Relaxed structures from a DFT study of the aqueous cleavage of the Si-H bond of Si(OSiH3)3-H (a cluster model of silicon's native oxide) by HF with acetic acid; 3 further explicit waters, its parts already together

They can include metastable forms and fragments. Learned potentials proposed many of the starting structures.

The reactants' complex (2 C, 1 F, 21 H, 8 O and 4 Si atoms, singlet), relaxed in B3LYP-D4 in a continuum of water:
36
pbc="F F F"
Si -1.994 -0.439 -3.567
O -1.523 0.345 -2.202
Si -1.338 1.614 -1.213
O -1.742 1.157 0.309
Si -2.4 -0.142 1.111
O 0.194 2.138 -1.218
Si 1.776 1.853 -1.591
H -2.212 2.723 -1.616
F 3.827 1.167 2.544
C 0.441 -2.53 -1.48
C 0.638 -1.938 -0.117
O 0.508 -2.807 0.867
O 0.876 -0.745 0.066
O 1.471 0.567 2.343
O -0.265 2.645 2.295
O 0.714 -1.882 3.314
H -2.937 0.412 -4.332
H -2.66 -1.703 -3.178
H -0.802 -0.733 -4.394
H -1.687 -0.286 2.396
H -2.262 -1.367 0.295
H -3.835 0.133 1.359
H 2.561 1.664 -0.354
H 1.899 0.674 -2.478
H 2.278 3.052 -2.304
H 2.857 0.927 2.444
H 0.769 -1.827 -2.254
H -0.631 -2.747 -1.611
H 0.983 -3.483 -1.567
H -0.834 2.296 1.581
H 1.27 0.109 1.486
H 0.873 1.36 2.37
H 1.442 -2.313 3.788
H 0.131 3.45 1.928
H 0.999 -0.946 3.191
H 0.613 -2.396 1.789
